Calculated properties

Within rev-vdW-DF2, HfNI [P4/nmm, No. 129] is found to have a volume of 21.6 Å³ per atom.